surface reaction SiClF* → SiCl* + F* on the Si-terminated MnP-type RhSi(011) surface (axes b < a < c) | optB88-vdW//rev-vdW-DF2 (remark: the same calculation in rev-vdW-DF2 missed its lab check) | ETS − EIS, with the adsorbed reactant as initial state: 0.45 eV
fragmentation of Ir(111)-bound BN(C(CH3)(NCH3))(CH3) into adsorbed atomic boron and adsorbed N,N'-dimethylacetamidinate (Me-amd), Me-amd: N,N'-dimethylacetamidinate | optB88-vdW//rev-vdW-DF2 (remark: the same calculation in rev-vdW-DF2 missed its lab check) | ETS − EIS, with the adsorbed reactant as initial state: 1.49 eV
surface reaction MoNI(ads) → MoN(ads) + I(ads) on the Mo/N-terminated (001) plane of β-Mo2N | RPBE//rev-vdW-DF2 (remark: the top lies below the separated reactants or products) | ETS − EIS, with the adsorbed reactant as initial state: 0.33 eV
the reaction MoO2Br2* → MoO2Br* + Br* on Mo(110) | rev-vdW-DF2 (remark: this method missed its lab check; it probably has a faster way to split) | ETS − EIS, with the adsorbed reactant as initial state: 0.26 eV | Ea,app (from the gas-phase reactant): -5.18 eV
CHNH* → CH* + NH* on Cu(111) | rev-vdW-DF2 (remark: this method missed its lab check) | ETS − EIS, with the adsorbed reactant as initial state: 1.52 eV
the reaction C2H2* → CHC* + H* on Si/Ti-terminated Ti5Si3(0001) | optB88-vdW//rev-vdW-DF2 (remark: the same calculation in rev-vdW-DF2 missed its lab check; the program warned about an electronic state; its magnetic state may differ from rev-vdW-DF2's; the barrier may be too low, as DFT didn't follow the whole path) | ETS − EIS, with the adsorbed reactant as initial state: 1.12 eV
the reaction cyclo[CH2CH2CH2CHCH2CH2CHCH]* → cod* + H* on Al/Ir-terminated IrAl(110), cod: 1,5-cyclooctadiene | r2SCAN+rVV10//rev-vdW-DF2 (remark: the same calculation in rev-vdW-DF2 missed its lab check; the barrier may be too low, as DFT didn't follow the whole path) | ETS − EIS, with the adsorbed reactant as initial state: 0.52 eV
*CHNH → *HCN + *H on RuAl(100) (Al-terminated) | optB88-vdW//rev-vdW-DF2 (remark: the same calculation in rev-vdW-DF2 missed its lab check; a much lower path may exist) | ETS − EIS, with the adsorbed reactant as initial state: 1.81 eV
CH3CC* -> CH2CC* + H* on PtSi(011) with Si termination, in the b < a < c setting | optB88-vdW//rev-vdW-DF2 (remark: the same calculation in rev-vdW-DF2 missed its lab check) | ETS − EIS, with the adsorbed reactant as initial state: 1.25 eV
dissociation of adsorbed CH3C(CH2)O into adsorbed CH3C(CH)O and H on the N/Ti-terminated TiN(100) surface | rev-vdW-DF2 (remark: this method missed its lab check) | ETS − EIS, with the adsorbed reactant as initial state: 1.32 eV
Rh(CO)3* → Rh(CO)2* + CO* on Rh(111) | r2SCAN+rVV10//rev-vdW-DF2 (remark: the same calculation in rev-vdW-DF2 missed its lab check; the slab's lower magnetic state isn't used) | ETS − EIS, with the adsorbed reactant as initial state: 0.29 eV
SiBrN(CH3)2* → N(CH3)2* + SiBr* on Si-terminated NbSi2(10-12) | r2SCAN+rVV10//rev-vdW-DF2 (remark: the same calculation in rev-vdW-DF2 missed its lab check) | ETS − EIS, with the adsorbed reactant as initial state: 0.41 eV
Ru(acac)(CO)* → Ru(CO)* + acac* on Ru(0001), acac: acetylacetonate | r2SCAN+rVV10//rev-vdW-DF2 (remark: the same calculation in rev-vdW-DF2 missed its lab check; DFT didn't follow the whole path) | ETS − EIS, with the adsorbed reactant as initial state: 0.65 eV
SiF3CH3* dissociation into CH3* and SiF3* on the Ni/Si-terminated NiSi(111) surface | r2SCAN+rVV10//rev-vdW-DF2 (remark: the same calculation in rev-vdW-DF2 missed its lab check) | ETS − EIS, with the adsorbed reactant as initial state: 1.52 eV | Ea,app (from the gas-phase reactant): 1.17 eV
decomposition of adsorbed SiClI3 to adsorbed SiClI2 and adsorbed I on the silicon-terminated (10-11) face of hexagonal MoSi2 | r2SCAN+rVV10//rev-vdW-DF2 (remark: the same calculation in rev-vdW-DF2 missed its lab check; the saddle has no imaginary mode on a rigid slab) | ETS − EIS, with the adsorbed reactant as initial state: 0.33 eV | Ea,app (from the gas-phase reactant): -0.39 eV
the reaction CH2CHCH* → CHCHCH* + H* on Si-terminated IrSi(011) (axes b < a < c) | r2SCAN+rVV10//rev-vdW-DF2 (remark: the same calculation in rev-vdW-DF2 missed its lab check) | ETS − EIS, with the adsorbed reactant as initial state: 0.60 eV